First-principles data

With r2SCAN ΔSCF on r2SCAN+rVV10 geometries, we obtain for an N atom (bonded to 2 C and Si) of intact adsorbed SiH(NMe2)3 on fluorinated monoclinic HfO2(-111), with 18.3 F per nm² (coverage 0.76 per nm²) (remark: its lab check passed, but had no case like this; the surface is metastable, as it has a lower form; a bond of the surface opens) a N 1s binding energy (referenced to the vacuum level of the adsorbate-free surface, calibrated to one measured line) of 406.69 eV.
With r2SCAN ΔSCF on r2SCAN+rVV10 geometries, we obtain for a surface N atom (bonded to 2 H and Al, and to Mo of the adsorbate; donating an H bond to N; level with the adsorbate-free surface's top heavy atom) beside intact adsorbed MoO2Cl2 on AlN(10-10) with 1 ML of NH2 on Al and 1 ML of H on N (1 ML = one per top-layer atom of that element) (coverage = 1.08/nm2) (remark: its lab check passed, but had no case like this) a N 1s binding energy (referenced to the vacuum level of the adsorbate-free surface, calibrated to one measured line) of 402.66 eV, a N 1s core-level shift with respect to the substrate line of 1.80 eV, an initial-state component of the N 1s binding energy shift with respect to the substrate line of 1.11 eV and a ΔBE_final(N 1s) vs. substrate peak of 0.69 eV.
With r2SCAN ΔSCF on r2SCAN+rVV10 geometries, we obtain for an N atom (bonded to 2 C and Hf; one of 2 alike) of intact adsorbed HfCp(NMe2)3 on bare W(110) (coverage 0.88 per nm²) (remark: its lab check passed, but had no case like this; partly dissociated, with a bond stretched by over 18%) a BE(N 1s) relative to the Fermi edge with single-line experimental calibration of 397.75 eV.
Calculations on an N atom (in NH3, which has no bond to the surface; bonded to 3 H; accepting an H bond from N, donating an H bond to N) of reacted NH2 (turned into NH3 (with H from the slab, with no bond to the surface)) on TiN(111) slab capped by a complete layer of NH in place of the next N plane (coverage = 1.08/nm2) with RPBE ΔSCF on r2SCAN+rVV10 geometries (remark: its lab check passed, but had no case like this; an idealized termination; other products may be lower; a charge-transfer final state, so the main line may lie higher) yield a BE(N 1s) relative to the Fermi edge with single-line experimental calibration of 399.67 eV and a N 1s core-level shift with respect to the substrate line of 2.45 eV.
Calculations on an N atom (in C4H13N2Si; bonded to 2 C and Si) of the adsorbed product of the step O-H* + SiH(NMe2)3 → O-SiH(NMe2)2* + HNMe2 on hydroxylated bixbyite In2O3(111) substrate with 3.4 × 10¹⁴ bridging OH groups/cm² (coverage = 0.56/nm2) with PBEsol ΔSCF on r2SCAN+rVV10 geometries (remark: its lab check passed, but had no case like this; the product may have lower forms) yield a N 1s binding energy (referenced to the vacuum level of the adsorbate-free surface, calibrated to one measured line) of 403.30 eV.
Calculations on a surface N atom (bonded to 2 Si, and to Si of the adsorbate; 0.3 Å below the adsorbate-free surface's top heavy atom) beside reacted trisilylamine (split into H6NSi3 (on N and Si) and 3 × H (on Si)) on adsorbate-free β-Si3N4(0001) (coverage = 0.67/nm2) with PBEsol ΔSCF on r2SCAN+rVV10 geometries (remark: its lab check passed, but had no case like this; the surface is metastable, as it has a lower form; other products may be lower) yield a N 1s binding energy (referenced to the vacuum level of the adsorbate-free surface, calibrated to one measured line) of 403.64 eV and a N 1s core-level shift with respect to the substrate line of 0.82 eV.
Calculations on an N atom (bonded to C and N) of intact adsorbed 1,2,4-triazole on amorphous SiO2 with 4.1 F per nm² (coverage 0.69 per nm²) with HSE06 ΔSCF on r2SCAN+rVV10 geometries (remark: its lab check passed, but had no case like this; one small patch, and a learned potential made the glass; the surface is metastable, as it has a lower form) yield a N 1s binding energy (referenced to the vacuum level of the adsorbate-free surface, calibrated to one measured line) of 406.81 eV.
Calculations on an N atom (bonded to 3 C, and to Zr of the surface) of intact adsorbed NMe3 on hydroxylated monoclinic ZrO2(-111) surface (4.5 bridging OH/nm²) (coverage = 0.75/nm2) with PBEsol ΔSCF on r2SCAN+rVV10 geometries (remark: its lab check passed, but had no case like this) yield a N 1s binding energy (referenced to the vacuum level of the adsorbate-free surface, calibrated to one measured line) of 404.62 eV.